Computed values

With GGA-PBE, we obtain for Ag1 Fe3 in Pm3̄m, #221 (remark: doubtful: it includes the strain energy of another functional's geometry) a ΔH_f of 0.34 eV/atom.
With PET-OMat-S (machine-learned potential), we obtain for Pd in Fm-3m (+0.75% biaxial strain in the (001) plane) a strain energy of 0.414 meV/atom and a mean in-plane stress (negative in compression) of 0.561 GPa.
With WC, we obtain for As2 Ca1 Zn2 in P3̄m1, #164 (at 6 GPa) a m_h* (harmonic average over directions) of 0.154 m_0.
With GGA-PBE, we obtain for B1 Ca1 N1 Ni1 in P4/nmm, #129 a ΔH_f of -0.89 eV/atom.
With DFT-LDA, we obtain for Al2 In1 P2 Sb1 in P3m1, #156 a density of states within about 0.2 eV of the Fermi energy of 0.143 states/eV per atom.
With GGA-PBEsol, we obtain for rutile-type RhO₂ (at 6 GPa) a volume of 10.0 Å³ per atom.
Calculations on rutile SnO₂ in P4₂/mnm, #136 (+1.5% biaxial strain in the (001) plane) with GGA-PBE yield a m_h* (harmonic average over directions) of 1.493 m_0.
Calculations on Al1 As1 In1 P1 in Pmm2, #25 (-1.5% biaxial strain in the (001) plane) with GGA-PBEsol yield a lattice parameter a of 4.004 Å, a cell length b of 4.030 Å, a lattice parameter c of 5.862 Å, a theoretical density of 4.348 g/cc, a mean nearest-neighbour distance of 2.438 Å and a minimum first-shell distance around Al of 2.386 Å.